DFT results

Cu6 La1 Ni6 in C2/m, #12 by BEEF-vdW → mean density of states in a window of roughly ±0.4 eV centred on EF 0.797 states/eV per atom
Nb1 O4 Zr1 in C2/m, #12, neutral zirconium vacancy (V_Zr), 36-site supercell by HSE06 → theoretical largest eigenvalue gap in the neighborhood of the Fermi level 3.163 eV, theoretical HOMO-LUMO energy gap ΔEHL 1.559 eV
Mg1 Pb7 Se8 in C2/m, #12 by r²SCAN → ΔHf -0.76 eV/atom
Sc4RuCu2Ga in R-3m, neutral Ga-on-Sc antisite (next to 4 Cu, 1 Ga, 3 Ru and 6 Sc), 32-atom cell, from the pure elements by PBEsol → defect formation energy 0.48 eV
Hf2Cu2Ga in P4/mbm, neutral Cu interstitial, 30-atom cell, from the pure elements by r²SCAN → defect formation energy 0.83 eV
UReB4 in Cmmm, (010) surface, 13.9 Å film by LDA+SOC (remark: doubtful: it includes the strain energy of another functional's geometry) → E_surf 3.22 J/m^2
In2 Nb5 in C2/m, #12 by PBEsol → ΘD (elastic) 318.3 K
S1 Se1 W1 in Pnma, #62, isolated sheet, 3 ML by rMS-RPBEl → electron affinity 3.57 eV
Ca2PtAu in P4/mmm, (110) surface, 5.0 Å film by r2SCAN+SOC → work function Φ 2.66 eV
Au3 Ba2 Bi1 Sn4 in P-4m2, #115, neutral barium vacancy (V_Ba), 30-atom cell, chemical potentials of the pure elements by HSE06 (remark: doubtful: it includes the strain energy of another functional's geometry) → defect formation energy 2.42 eV
Ge3 Si6 Sn1 in Imm2, #44, neutral interstitial oxygen atom (O_i), 30-atom cell, chemical potentials of the pure elements by PBEsol → defect formation energy -2.97 eV
Ag1 Ba1 Sb1 in I4_1md, #109, (100) slab, 9.4 Å thick film by HSE06 (remark: doubtful: it includes the strain energy of another functional's geometry) → E_surf 0.73 J/m^2
Cu2 Lu1 Si2 in I4/mmm, #139, neutral copper-on-silicon antisite defect (Cu_Si), 25-site supercell by HSE06 → mean density of states in a window of roughly ±0.4 eV centred on EF 0.230 states/eV per atom
Ga1 Ni1 O3, (001) slab, ~9 Å slab cut parallel to {0001} of the hexagonal parent structure, with Al occupying the outermost Ga sites by PBEsol → magnetization M 0.20 μB per atom
Br1 Cl2 Lu1 in C2/m, #12 by TASK → theoretical bandgap 5.96 eV
Co2 Ge2 Sc1 Zn1 in P-3m1, #164, (11-20) slab, 5.9 Å thick film by r²SCAN → E_surf 1.70 J/m^2
bixbyite In2O3 in Ia-3, Au substituting for In (site 1 of 2), 1 in 16 by PBEsol0 (remark: doubtful) → theoretical largest eigenvalue gap in the neighborhood of the Fermi level 2.192 eV [expt.: undoped In2O3 (cubic, Ia-3): band gap 2.8 eV (direct)]
Cr1 Ni3 Te4 in P-43m, #215, neutral interstitial boron atom (B_i), 32-atom cell, chemical potentials of the pure elements by PBEsol → defect formation energy 0.53 eV
Mn4 Nb1 Zr1 in F-43m, #216, chromium on the niobium site (Cr_Nb), 1 out of 4 by PBEsol+DMFT → long-time d-shell moment in the paramagnet (maximum over sites) 2.444 μB, instantaneous d-shell moment (maximum over sites) 3.058 μB
Hf2 Nb2 S10 Zr1 in P3m1, #156, bismuth on the niobium site (Bi_Nb) (site 1 of 2), 1 out of 6 by rMS-RPBEl (remark: doubtful: it includes the strain energy of another functional's geometry) → substitutional energy 2.57 eV
tantalum monoarsenide in I4_1md, #109, hafnium on the tantalum site (Hf_Ta), 1 out of 18 by rev-vdW-DF2 (remark: doubtful: it includes the strain energy of another functional's geometry) → substitutional energy -0.87 eV
Fe1 Ga4 Ir1 Y2 in Amm2, #38, (110) slab, 8.9 Å thick film by r²SCAN (remark: not the ground state) → mean density of states in a window of roughly ±0.2 eV centred on EF 0.560 states/eV per atom, spin polarisation of the electronic states near the Fermi level -13.22 %, maximum local spin moment 2.914 μB
F1 H1 Mg1 O1 in Pnma, #62, selenium on the oxygen site (Se_O), 1 out of 8 by SevenNet-0 (machine-learned potential) → substitutional energy 4.51 eV
Ni1 Pd2 Pt3 Si4 in Amm2, #38 by r²SCAN → bulk modulus 197 GPa
Ir1 Sn1 Te4 in C2/m, #12 by PET-MAD-S 1.6 (machine-learned potential) → bulk modulus 42 GPa
Cs2 Cu2 S1 Se1 in Amm2, #38, neutral sulfur vacancy (V_S), 36-site supercell by HSE06 → avg. 1NN radial relaxation around the defect (+ outward, − inward) -0.108 Å, largest host-atom relaxation distance 0.133 Å
ScRh2Si in I4/mmm, (100) surface, 8.2 Å film by PBEsol → E_surf 1.77 J/m^2
δ′-NbN in P63/mmc, Al substituting for Nb, 1 in 18 by PET-MAD-S 1.6 (machine-learned potential) → substitutional energy 1.31 eV
Pd2Se3 in Cmcm, sheet, 1 layer by evGW0@r2SCAN → theoretical bandgap 1.54 eV
Au1 Bi4 Pd2 in R-3m, #166, neutral palladium vacancy (V_Pd), 28-atom cell, chemical potentials of the pure elements by SevenNet-l3i5 (machine-learned potential) → defect formation energy 0.81 eV
Ta3Cr8Ga in P3m1, neutral Cr vacancy (site 1 of 4), 36-atom cell by HSE06 → mean density of states in a window of roughly ±0.4 eV centred on EF 0.503 states/eV per atom
MgTiPt6 in P4/mmm, W substituting for Ti, 1 in 4 by SOGGA → substitutional energy 2.22 eV